## rutile TiO2 with 4 Ti replaced by Hf in a supercell of 8 formula units, one special quasirandom structure, stress-free, monoclinic Cm
r2SCAN+rVV10 results
remark: not checked against measurements
calculated bandgap: 2.78 eV

## vacancy-compensated Dy-doped Pca2₁ HfO2, Dy on 12.5% of cation sites and vacancies on 3.12% of O sites, unstressed, a single quasi-random Hf28Dy4O62 supercell, uniform P reversal in which polar and spacer layers trade places
HSE06 on r2SCAN+rVV10 geometries results
remark: 4f levels left out
calculated bandgap (at the transition state): 5.48 eV

## AlN (wurtzite, overall cation-site occupancy: Mg 12.5%, Hf 12.5%, adjacent basal planes filled with dopants in turn), fully relaxed Al36Mg6Hf6N48 supercell
HSE06 results
remark: this method missed its lab check
calculated bandgap (counting any defect levels): 3.43 eV

## rutile TiO2 with 1 Ti replaced by Sn in a supercell of 8 formula units, epitaxial (110) film, -2% in-plane biaxial strain, C2/m symmetry
DD-PBE0 on r2SCAN+rVV10 geometries results
remark: not checked against measurements
calculated bandgap: 3.33 eV

## SrHfO3 in its perovskite form, epitaxial (001) film, -1% in-plane biaxial strain, P21/m symmetry
DD-PBE0 on r2SCAN+rVV10 geometries results
remark: not checked against measurements
calculated bandgap: 6.41 eV

## polar orthorhombic (Pca21) ZrO2 with 12.5% Ge on the cation sites, the dopants filling adjacent cation planes in turn, normal to the a axis, polar–spacer layer exchange pathway, uniform ferroelectric switching in a Zr28Ge4O64 supercell at zero stress
HSE06 on r2SCAN+rVV10 geometries results
calculated bandgap (at the transition state): 5.10 eV

## antipolar orthorhombic (Pbca) Hf0.5Zr0.5O2 with Mg on 3.12% of the cation sites and compensating vacancies on 1.56% of the O sites, clamped to the polar phase's (111) plane at +1% biaxial strain, in its own lowest orientation, one quasi-random Zr16Hf15MgO63 cell
r2SCAN results
remark: not checked against measurements
calculated bandgap (counting any defect levels): 4.29 eV

## wurtzite GaN with La on 16.7% of the cation sites, (0001) film at +2% biaxial strain, one quasi-random Ga40La8N48 cell
LDA results
remark: the same calculation in HSE06 missed its lab check
calculated bandgap (counting any defect levels): 1.33 eV

## Ni-doped m-ZrO2 (P21/c), 3.12 cat% Ni, with 1.56% compensating O vacancies, zero stress, one Zr31NiO63 special quasirandom structure (SQS)
HSE06 results
remark: not checked against measurements
calculated bandgap (counting any defect levels): 4.57 eV

## polar o-HfO2 with 6.25% of the cations replaced by Al, placed by filling adjacent cation planes normal to its b axis in turn, and 1.56% of the O sites vacant for compensation, polar–spacer layer exchange pathway, uniform ferroelectric switching in a Hf30Al2O63 supercell at zero stress
HSE06 on r2SCAN+rVV10 geometries results
remark: another path to the same state is lower
calculated bandgap (at the transition state): 5.65 eV

## polar orthorhombic (Pca21) Hf0.5Zr0.5O2 with Gd on 6.25% of the cation sites and compensating vacancies on 1.56% of the O sites, (001) film at +2% biaxial strain, one quasi-random Hf15Zr15Gd2O63 cell
r2SCAN results
remark: not checked against measurements; 4f levels left out
calculated bandgap (counting any defect levels): 3.83 eV

## wurtzite Al0.75Sc0.25N with Y on 16.7% of the cation sites, (0001) film at -2% biaxial strain, one quasi-random Al28Sc12Y8N48 cell, lowest unconstrained path found for polarization reversal in 48 formula units
HSE06 on r2SCAN+rVV10 geometries results
calculated bandgap (at the transition state): 3.97 eV

## zinc-blende-type GaN alloyed with Ca and Zr at cation fractions of 12.5% and 12.5%, respectively, zero stress, one Ga36Ca6Zr6N48 special quasirandom structure (SQS)
r2SCAN results
remark: the same calculation in HSE06 missed its lab check
calculated bandgap (counting any defect levels): 1.69 eV

## layer-ordered wurtzite AlN with La on 8.33% of cation sites, all in every second (0001) cation layer, fully relaxed Al44La4N48 supercell
r2SCAN results
remark: the same calculation in HSE06 missed its lab check
calculated bandgap (counting any defect levels): 3.22 eV

## layered hexagonal (held flat) GaN with B on 8.33% of the cation sites, clamped to the wurtzite phase's (0001) plane at -1% biaxial strain, one quasi-random Ga44B4N48 cell
r2SCAN results
remark: the same calculation in HSE06 missed its lab check
calculated bandgap (counting any defect levels): 2.69 eV

## layered hexagonal (held flat) GaN with Sc on 25% of the cation sites, with the dopants confined to every second basal plane, stress-free, Ga36Sc12N48 cell
PBEsol results
remark: the same calculation in HSE06 missed its lab check
calculated bandgap (counting any defect levels): 1.01 eV